Simulation summary

formula  space group  theory  result
monoclinic RbCN$_5$O$_3$  P2$_1$/c  DFT-r2SCAN  mean atoms-in-molecules (AIM) charge on Rb 0.91 e; mean atoms-in-molecules (AIM) charge on C 1.48 e; mean atoms-in-molecules (AIM) charge on N -0.16 e; mean atoms-in-molecules (AIM) charge on O -0.54 e
cubic SrAlF$_6$  Fm$\bar{3}$m  DFT-r2SCAN  mean atoms-in-molecules (AIM) charge on Sr 1.77 e; mean atoms-in-molecules (AIM) charge on Al 2.64 e; mean atoms-in-molecules (AIM) charge on F -0.74 e
orthorhombic Bi$_2$SnTe$_4$  Cmcm  r²SCAN+rVV10  mean atoms-in-molecules (AIM) charge on Bi 0.80 e; mean atoms-in-molecules (AIM) charge on Sn 0.74 e; mean atoms-in-molecules (AIM) charge on Te -0.59 e
trigonal KLiBe$_2$As$_2$  P$\bar{3}$m1  DFT-r2SCAN  mean atoms-in-molecules (AIM) charge on K 0.75 e; mean atoms-in-molecules (AIM) charge on Li 0.89 e; mean atoms-in-molecules (AIM) charge on Be 1.54 e; mean atoms-in-molecules (AIM) charge on As -2.36 e
monoclinic La$_3$Cu$_4$In$_7$  C2/m  DFT-r2SCAN  mean atoms-in-molecules (AIM) charge on La 1.43 e; mean atoms-in-molecules (AIM) charge on Cu -0.60 e; mean atoms-in-molecules (AIM) charge on In -0.27 e
hexagonal Yb$_2$Sn  P6$_3$/mmc  DFT-r2SCAN  mean atoms-in-molecules (AIM) charge on Yb 1.10 e; mean atoms-in-molecules (AIM) charge on Sn -2.20 e
monoclinic Ca$_2$AlNbO$_6$  C2/m  DFT-r2SCAN  mean atoms-in-molecules (AIM) charge on Ca 1.61 e; mean atoms-in-molecules (AIM) charge on Al 2.60 e; mean atoms-in-molecules (AIM) charge on Nb 2.85 e; mean atoms-in-molecules (AIM) charge on O -1.44 e
tetragonal GeF$_3$  P4$_2$/mcm  DFT-r2SCAN  mean atoms-in-molecules (AIM) charge on Ge 2.24 e; mean atoms-in-molecules (AIM) charge on F -0.75 e
orthorhombic La$_3$RuSi$_2$  Pnma  DFT-r2SCAN  mean atoms-in-molecules (AIM) charge on La 1.28 e; mean atoms-in-molecules (AIM) charge on Ru -1.18 e; mean atoms-in-molecules (AIM) charge on Si -1.33 e
SrNi2Ir  Pmmn  DFT-r2SCAN  mean atoms-in-molecules (AIM) charge on Sr 1.40 e; mean atoms-in-molecules (AIM) charge on Ni -0.21 e; mean atoms-in-molecules (AIM) charge on Ir -0.97 e
tetragonal CoPt$_4$  I4/m  DFT-r2SCAN  mean atoms-in-molecules (AIM) charge on Co 0.74 e; mean atoms-in-molecules (AIM) charge on Pt -0.18 e
cubic Na$_{11}$Li$_5$Ba$_{14}$N$_6$  F$\bar{4}$3m  DFT-r2SCAN  mean atoms-in-molecules (AIM) charge on Na -0.27 e; mean atoms-in-molecules (AIM) charge on Li 0.69 e; mean atoms-in-molecules (AIM) charge on Ba 1.07 e; mean atoms-in-molecules (AIM) charge on N -1.85 e
tetragonal Ca$_2$RhAu$_3$Ge$_4$  P$\bar{4}$m2  DFT-r2SCAN  mean atoms-in-molecules (AIM) charge on Ca 1.46 e; mean atoms-in-molecules (AIM) charge on Rh -0.55 e; mean atoms-in-molecules (AIM) charge on Au -0.95 e; mean atoms-in-molecules (AIM) charge on Ge 0.12 e
orthorhombic Zr$_3$Cu$_6$Ga$_5$  Immm  DFT-r2SCAN  mean atoms-in-molecules (AIM) charge on Zr 1.57 e; mean atoms-in-molecules (AIM) charge on Cu -0.47 e; mean atoms-in-molecules (AIM) charge on Ga -0.38 e
tetragonal CaMgZnGa$_2$  I$\bar{4}$m2  DFT-r2SCAN  mean atoms-in-molecules (AIM) charge on Ca 1.39 e; mean atoms-in-molecules (AIM) charge on Mg 1.48 e; mean atoms-in-molecules (AIM) charge on Zn -0.43 e; mean atoms-in-molecules (AIM) charge on Ga -1.22 e
cubic PdCuAu$_2$  Fm$\bar{3}$m  DFT-r2SCAN  mean atoms-in-molecules (AIM) charge on Pd 0.05 e; mean atoms-in-molecules (AIM) charge on Cu 0.42 e; mean atoms-in-molecules (AIM) charge on Au -0.23 e
monoclinic Sr$_6$Co$_4$O$_{13}$  C2/m  r²SCAN+U  mean atoms-in-molecules (AIM) charge on Sr 1.60 e; mean atoms-in-molecules (AIM) charge on Co 1.66 e; mean atoms-in-molecules (AIM) charge on O -1.25 e
orthorhombic HfNi$_5$B$_2$  Immm  DFT-r2SCAN  mean atoms-in-molecules (AIM) charge on Hf 1.87 e; mean atoms-in-molecules (AIM) charge on Ni -0.19 e; mean atoms-in-molecules (AIM) charge on B -0.46 e
monoclinic Fr$_2$HgI$_4$  P2$_1$/m  r²SCAN+rVV10  mean atoms-in-molecules (AIM) charge on Fr 0.84 e; mean atoms-in-molecules (AIM) charge on Hg 0.40 e; mean atoms-in-molecules (AIM) charge on I -0.52 e
monoclinic Ca$_3$Pm$_2$UN$_6$  C2/m  DFT-r2SCAN  mean atoms-in-molecules (AIM) charge on Ca 1.46 e; mean atoms-in-molecules (AIM) charge on Pm 1.88 e; mean atoms-in-molecules (AIM) charge on U 2.44 e; mean atoms-in-molecules (AIM) charge on N -1.76 e
triclinic C$_{12}$H$_9$Cl$_4$NO$_2$  P$\bar{1}$  r²SCAN+rVV10  mean atoms-in-molecules (AIM) charge on C 0.35 e; mean atoms-in-molecules (AIM) charge on H 0.02 e; mean atoms-in-molecules (AIM) charge on O -1.19 e; mean atoms-in-molecules (AIM) charge on N -1.28 e; mean atoms-in-molecules (AIM) charge on Cl -0.16 e
monoclinic Sr$_3$NiAu  C2/m  DFT-r2SCAN  mean atoms-in-molecules (AIM) charge on Sr 1.03 e; mean atoms-in-molecules (AIM) charge on Ni -1.27 e; mean atoms-in-molecules (AIM) charge on Au -1.81 e
tetragonal CaLa$_2$Pd$_2$  P4/mbm  DFT-r2SCAN  mean atoms-in-molecules (AIM) charge on La 1.20 e; mean atoms-in-molecules (AIM) charge on Pd -1.65 e
monoclinic Ca$_2$ScHfP$_4$  P2/m  DFT-r2SCAN  mean atoms-in-molecules (AIM) charge on Ca 1.43 e; mean atoms-in-molecules (AIM) charge on Sc 1.72 e; mean atoms-in-molecules (AIM) charge on Hf 1.97 e; mean atoms-in-molecules (AIM) charge on P -1.63 e
monoclinic Sr$_5$Si$_2$N$_6$  C2/c  DFT-r2SCAN  mean atoms-in-molecules (AIM) charge on Sr 1.46 e; mean atoms-in-molecules (AIM) charge on Si 3.06 e; mean atoms-in-molecules (AIM) charge on N -2.24 e
Ac2Cu2O5  C2/m  r²SCAN+U  mean atoms-in-molecules (AIM) charge on Cu 1.01 e; mean atoms-in-molecules (AIM) charge on Ac 2.27 e; mean atoms-in-molecules (AIM) charge on O -1.31 e
hexagonal VS$_2$  P6$_3$mc  r²SCAN+rVV10  mean atoms-in-molecules (AIM) charge on V 1.58 e; mean atoms-in-molecules (AIM) charge on S -0.79 e
Hf6Zr2N  Fm-3m  DFT-r2SCAN  mean atoms-in-molecules (AIM) charge on Hf 0.29 e; mean atoms-in-molecules (AIM) charge on Zr 0.17 e; mean atoms-in-molecules (AIM) charge on N -2.08 e
rhombohedral SrReCl$_6$  R$\bar{3}$  r²SCAN+rVV10  mean atoms-in-molecules (AIM) charge on Sr 1.66 e; mean atoms-in-molecules (AIM) charge on Re 1.85 e; mean atoms-in-molecules (AIM) charge on Cl -0.59 e
tetragonal Li$_2$ClF  P4/nmm  DFT-r2SCAN  mean atoms-in-molecules (AIM) charge on Li 0.91 e; mean atoms-in-molecules (AIM) charge on Cl -0.90 e; mean atoms-in-molecules (AIM) charge on F -0.93 e
orthorhombic Sc$_5$Ti$_5$Sn$_6$  Amm2  DFT-r2SCAN  mean atoms-in-molecules (AIM) charge on Sc 1.33 e; mean atoms-in-molecules (AIM) charge on Ti 0.97 e; mean atoms-in-molecules (AIM) charge on Sn -1.91 e
triclinic PdSe$_6$I$_2$  P$\bar{1}$  r²SCAN+rVV10  mean atoms-in-molecules (AIM) charge on Pd 0.20 e; mean atoms-in-molecules (AIM) charge on Se 0.05 e; mean atoms-in-molecules (AIM) charge on I -0.25 e